triclinic CuS2O7 (P-1)
functional: r2SCAN
maximum first-shell O–neighbour separation r_max: 1.639 Å

Sr2Nb2O7 (Cmc21), -4.5% biaxial strain in the (001) plane
functional: r2SCAN
maximum first-shell O–neighbour separation r_max: 2.589 Å
strain perpendicular to the (001) plane: 5.719 %

M'-type LuTaO4, +1.5% biaxial strain in the (010) plane
functional: r2SCAN
maximum first-shell O–neighbour separation r_max: 1.985 Å
strain perpendicular to the (010) plane: -1.656 %

C13H10N4O5 (C2), at 2 GPa
functional: r2SCAN+D3(BJ)
maximum first-shell O–neighbour separation r_max: 1.234 Å
volume change: -8.559 %

orthorhombic In2W3O12, +1.5% biaxial strain in the (001) plane
functional: HSE06
maximum first-shell O–neighbour separation r_max: 1.769 Å
strain perpendicular to the (001) plane: -1.212 %

moganite (SiO2) (C2/c), +1.5% uniaxial strain along [100]
functional: r2SCAN
maximum first-shell O–neighbour separation r_max: 1.623 Å
mean transverse strain ε_trans: -0.092 %

orthorhombic ordered Ge0.5Si0.5O2 (C222_1), +1.5% biaxial strain in the (010) plane
functional: PBEsol
maximum first-shell O–neighbour separation r_max: 1.743 Å
strain perpendicular to the (010) plane: -0.405 %

triclinic CuWO4, at 6 GPa
functional: r2SCAN
remark: doubtful: the cell's symmetry or starting geometry may have kept it from a lower structure
maximum first-shell O–neighbour separation r_max: 2.102 Å
volume change: -6.720 %

TeSe3O (P1), +4.5% uniaxial strain along [010]
functional: PBEsol
maximum first-shell O–neighbour separation r_max: 2.132 Å
mean transverse strain ε_trans: -0.582 %

monoclinic Al2Ti2O7 (aluminum titanium oxide) (C2/c), +0.75% uniaxial strain along [001]
functional: r2SCAN
maximum first-shell O–neighbour separation r_max: 1.963 Å
mean transverse strain ε_trans: -0.087 %

orthorhombic Ca2MnO3 (calcium manganese oxide) (Immm), +2.4% uniaxial strain along [010]
functional: r2SCAN
maximum first-shell O–neighbour separation r_max: 2.417 Å
mean transverse strain ε_trans: -0.518 %

monoclinic WSe3O12 (C2), +1% uniaxial strain along [001]
functional: HSE06
maximum first-shell O–neighbour separation r_max: 1.914 Å
mean transverse strain ε_trans: -0.236 %

HfTi3O8 (Immm)
functional: HSE06
maximum first-shell O–neighbour separation r_max: 2.063 Å

monoclinic YScO4 (yttrium scandium oxide) (Cm), -0.5% biaxial strain in the (001) plane
functional: HSE06
maximum first-shell O–neighbour separation r_max: 2.289 Å
strain perpendicular to the (001) plane: 0.500 %

ramsdellite TiO2 (Pnma), -1% biaxial strain in the (100) plane
functional: HSE06
maximum first-shell O–neighbour separation r_max: 2.072 Å
strain perpendicular to the (100) plane: 0.842 %

monoclinic SnSb2O6 (C2/c), -0.8% biaxial strain in the (001) plane
functional: r2SCAN
maximum first-shell O–neighbour separation r_max: 2.089 Å
strain perpendicular to the (001) plane: 0.574 %

orthorhombic BaGa4O7 (barium gallium oxide) (Pmn2_1), -0.5% biaxial strain in the (001) plane
functional: HSE06
maximum first-shell O–neighbour separation r_max: 1.891 Å

orthorhombic SrO2 (strontium oxide) (Pnma), +1.6% biaxial strain in the (001) plane
functional: PBEsol
maximum first-shell O–neighbour separation r_max: 1.487 Å
strain perpendicular to the (001) plane: -2.414 %

triclinic ordered Hf0.25Zr0.75O2 (P1)
functional: r2SCAN
maximum first-shell O–neighbour separation r_max: 2.271 Å

AlAsO4 (C2221)
functional: HSE06
maximum first-shell O–neighbour separation r_max: 1.746 Å

monoclinic C16H6N4O4 (P2_1), at 1.5 GPa
functional: r2SCAN+D3(BJ)
maximum first-shell O–neighbour separation r_max: 1.228 Å
volume change: -7.536 %

orthorhombic CaZn2O3 (calcium zinc oxide) (Immm), at 10 GPa
functional: HSE06
maximum first-shell O–neighbour separation r_max: 2.074 Å
volume change: -6.449 %

KAgO2 (Pmmm), -1% biaxial strain in the (001) plane
functional: HSE06
maximum first-shell O–neighbour separation r_max: 1.989 Å
strain perpendicular to the (001) plane: 0.497 %

monoclinic CH6N4O4 (P2_1/c), at 8 GPa
functional: HSE06+D3
maximum first-shell O–neighbour separation r_max: 1.252 Å
volume change: -18.86 %